crystal; symmetry; functional; volume [Å³ per atom]
orthorhombic Ta5Au; No. 65; r2SCAN+SOC; 17.7
Nb2Mo3Si10; Fmmm; PET-OMat-S (machine-learned potential); 14.1
triclinic Ga2B2As3Sb; No. 1; MACE-MPA-0 (machine-learned potential); 19.5
rhombohedral AgLaO2; No. 166; r2SCAN; 19.4
tetragonal Y2ZnIn; No. 123; PBEsol; 23.6
CaPt3Al2; P6/mmm; LDA; 17.1
orthorhombic ordered PbS0.4Se0.6; No. 71; r2SCAN+SOC; 28.2
tetragonal Al5As4Bi; No. 82; GFN1-xTB (tight binding); 24.5